DFT results

Calculations on SrAu₂ZnGa₂ (space group P3̄m1) with r2SCAN yield a quadrupole coupling size (Au) of 132 MHz and a highest NQR line (Au) of 66.2 MHz.